First-principles data

Formula  Space group  System  measured  Method  Result
V3Ru4Zn  R-3m  -  -  hybrid DFT (HSE06)  density of states within about 0.2 eV of the Fermi level 0.577 states/eV per atom
Mg3P2  C2/m  ε_biax = -2.4% in the (001) plane  unstrained Mg3P2 (Ia-3): band gap = 1.6 eV (approximate value)  DFT (LDA)  calculated band gap 1.25 eV